First-principles data

compound	symmetry	method	work function Φ [eV]
cubic manganese gallium nitride Mn₃GaN(3 1 0) surface	Pm3̄m	r2SCAN meta-GGA	4.0
rhombohedral intermetallic Mg₂Pd₃In(011̄2) surface	R3̄m	r2SCAN meta-GGA	3.9